Computed values

| Formula | Symmetry | Functional | Result |
|---|---|---|---|
| pyrite-type NiSe2 | Pa-3, #205 | r2SCAN | phonon mean free path at 50% cumulative lattice thermal conductivity at 300 K (BTE, r2SCAN) 21.9 nm; r2SCAN BTE 4ph share of heat-carrying phonon scattering at T = 300 K 11.3 %; lattice thermal conductivity enhancement on isotopic purification at 300 K (r2SCAN) 8.9 % |
| BaCaFeN2 | C2/m | r2SCAN | phonon mean free path at 50% cumulative lattice thermal conductivity at 300 K (BTE, r2SCAN) 61.2 nm; r2SCAN BTE 4ph share of heat-carrying phonon scattering at T = 300 K 4.0 % |
| GdSiBO5 | P2_1/c, #14 | r2SCAN | phonon mean free path at 50% cumulative lattice thermal conductivity at 300 K (BTE, r2SCAN) 79.3 nm; r2SCAN BTE 4ph share of heat-carrying phonon scattering at T = 300 K 3.3 % |
| Al11InO17 | P6_3/mmc, #194 | r2SCAN | phonon mean free path at 50% cumulative lattice thermal conductivity at 300 K (BTE, r2SCAN) 17.2 nm; κ_L (avg., isotopically pure, 300 K, r2SCAN-BTE) 7.00 W/(m K); r2SCAN BTE 4ph share of heat-carrying phonon scattering at T = 300 K 9.0 % |
| Co2MgO4 | P4_122, #91 | r2SCAN | phonon mean free path at 50% cumulative lattice thermal conductivity at 300 K (BTE, r2SCAN) 154.1 nm; r2SCAN BTE 4ph share of heat-carrying phonon scattering at T = 300 K 3.3 %; lattice heat conductivity over linear thermal expansivity (λ_lat/α) at 300 K with the r2SCAN functional 5.20 MW/m |
| Ta7BiO19 | P-6c2, #188 | r2SCAN | phonon mean free path at 50% cumulative lattice thermal conductivity at 300 K (BTE, r2SCAN) 2.8 nm; r2SCAN BTE 4ph share of heat-carrying phonon scattering at T = 300 K 18.4 % |
| VTe4 | P4/mcc, #124 | r2SCAN+rVV10 | phonon mean free path at 50% cumulative lattice thermal conductivity at 300 K (BTE, r2SCAN) 52.7 nm; r2SCAN BTE 4ph share of heat-carrying phonon scattering at T = 300 K 5.0 % |
| patronite VS4 | C2/c | r2SCAN+rVV10 | phonon mean free path at 50% cumulative lattice thermal conductivity at 300 K (BTE, r2SCAN) 38.1 nm; r2SCAN BTE 4ph share of heat-carrying phonon scattering at T = 300 K 10.4 % |
| VS3 | P2_1/m, #11 | r2SCAN+rVV10 | phonon mean free path at 50% cumulative lattice thermal conductivity at 300 K (BTE, r2SCAN) 27.9 nm; r2SCAN BTE 4ph share of heat-carrying phonon scattering at T = 300 K 15.0 % |
| Bi2SeS2 | Pnma, #62 | r2SCAN+rVV10 | phonon mean free path at 50% cumulative lattice thermal conductivity at 300 K (BTE, r2SCAN) 16.7 nm; κ_L (avg., isotopically pure, 300 K, r2SCAN-BTE) 1.22 W/(m K); r2SCAN BTE 4ph share of heat-carrying phonon scattering at T = 300 K 10.0 %; lattice thermal conductivity along the most conductive direction at 300 K (BTE, r2SCAN) 2.02 W/(m K) |
| In7As5S3 | P3m1 | r2SCAN+rVV10 | phonon mean free path at 50% cumulative lattice thermal conductivity at 300 K (BTE, r2SCAN) 18.9 nm; r2SCAN BTE 4ph share of heat-carrying phonon scattering at T = 300 K 23.4 %; κ_L/κ_L,bulk for 50 nm grains at 300 K (r2SCAN+vdW) 73 % |
| CaGeO3 | I41/a | r2SCAN | phonon mean free path at 50% cumulative lattice thermal conductivity at 300 K (BTE, r2SCAN) 48.3 nm; r2SCAN BTE 4ph share of heat-carrying phonon scattering at T = 300 K 4.3 % |
| Co3ZnS4 | P3m1, #156 | r2SCAN | phonon mean free path at 50% cumulative lattice thermal conductivity at 300 K (BTE, r2SCAN) 303.2 nm; r2SCAN BTE 4ph share of heat-carrying phonon scattering at T = 300 K 19.1 % |
| CuFeSe2 | I-42d | r2SCAN | phonon mean free path at 50% cumulative lattice thermal conductivity at 300 K (BTE, r2SCAN) 256.7 nm; Γ_4ph/Γ_total of heat-carrying phonons (r2SCAN, 300 K) 21 % |
| Mn2BaAs2 | I4/mmm, #139 | r2SCAN | phonon mean free path at 50% cumulative lattice thermal conductivity at 300 K (BTE, r2SCAN) 17.7 nm; r2SCAN BTE 4ph share of heat-carrying phonon scattering at T = 300 K 14.0 % |
| MoW7Se16 | P-6m2, #187 | r2SCAN+rVV10 | phonon mean free path at 50% cumulative lattice thermal conductivity at 300 K (BTE, r2SCAN) 180.9 nm; κ_L (avg., isotopically pure, 300 K, r2SCAN-BTE) 34.14 W/(m K); r2SCAN BTE 4ph share of heat-carrying phonon scattering at T = 300 K 1.7 %; increase in lattice thermal conductivity on isotopic purification at 300 K (dispersion-corrected r2SCAN) 5.4 % |
| SnAlAuTe4 | Imma, #74 | r2SCAN+rVV10 | phonon mean free path at 50% cumulative lattice thermal conductivity at 300 K (BTE, r2SCAN) 13.7 nm; r2SCAN BTE 4ph share of heat-carrying phonon scattering at T = 300 K 15.6 % |
| AlRb5O4 | Pbca, #61 | r2SCAN | phonon mean free path at 50% cumulative lattice thermal conductivity at 300 K (BTE, r2SCAN) 12.4 nm; r2SCAN BTE 4ph share of heat-carrying phonon scattering at T = 300 K 12.4 % |
| In2MgP12N22 | Pm, #6 | r2SCAN | phonon mean free path at 50% cumulative lattice thermal conductivity at 300 K (BTE, r2SCAN) 23.4 nm; κ_L (avg., isotopically pure, 300 K, r2SCAN-BTE) 9.48 W/(m K); r2SCAN BTE 4ph share of heat-carrying phonon scattering at T = 300 K 8.1 % |
| NbRhGe | Pnma | r2SCAN+rVV10 | phonon mean free path at 50% cumulative lattice thermal conductivity at 300 K (BTE, r2SCAN) 77.4 nm; r2SCAN BTE 4ph share of heat-carrying phonon scattering at T = 300 K 2.2 % |
| MnSiN2 | P4_12_12, #92 | r2SCAN | phonon mean free path at 50% cumulative lattice thermal conductivity at 300 K (BTE, r2SCAN) 258.8 nm; r2SCAN BTE 4ph share of heat-carrying phonon scattering at T = 300 K 5.5 % |
| RbMnP | P4/nmm | r2SCAN+rVV10 | phonon mean free path at 50% cumulative lattice thermal conductivity at 300 K (BTE, r2SCAN) 54.9 nm; r2SCAN BTE 4ph share of heat-carrying phonon scattering at T = 300 K 9.0 % |
| alpha-NbO2 | I41/a | r2SCAN | phonon mean free path at 50% cumulative lattice thermal conductivity at 300 K (BTE, r2SCAN) 25.8 nm; r2SCAN BTE 4ph share of heat-carrying phonon scattering at T = 300 K 4.0 % |
| VS | Cmcm, #63 | r2SCAN+rVV10 | phonon mean free path at 50% cumulative lattice thermal conductivity at 300 K (BTE, r2SCAN) 34.4 nm; r2SCAN BTE 4ph share of heat-carrying phonon scattering at T = 300 K 6.8 % |